Calculated properties

[DFT (PBEsol)] cubic Co1 Mo1 (space group Pm3̄m, cubic), constrained to the TiCo lattice: net magnetization = 0.87 Bohr magnetons per atom